oxygen vacancy (V_O) in amorphous indium silicon oxide with In:Si = 14:1; DD-PBE0 (remark: a learned potential made the glass; leaves out levels buried in the valence band; some of its traps are shallow in r2SCAN, and may ionise in a larger cell); σ of the occupied KS defect level over sites, charge 0: 0.48 eV
a-In-Sn-Zn-O (In:Sn:Zn = 4:1:1) containing an H_i defect; HSE06 (remark: a learned potential made the glass; not checked against measurements; leaves out levels buried in the valence band; some of its traps are shallow in r2SCAN, and may ionise in a larger cell); σ across sites of the filled Kohn–Sham defect level (charge -1), hydroxyl with a trapped electron pair: 0.45 eV